Calculations on orthorhombic AgBaLaTe3 (Cmcm) with r²SCAN yield a formation energy per atom of -1.6 eV per atom.